Simulation summary

Q: What does r²SCAN+rVV10 give for WCl5 adsorbate on the clean (100) surface of copper (coverage 0.99 per nm², intact)?
A: The shortest bond from adsorbate W to surface Cu is 2.73 Å, the shortest bond from adsorbate Cl to surface Cu is 2.29 Å and the largest change in W–Cl bond distance upon adsorption is 0.239 Å.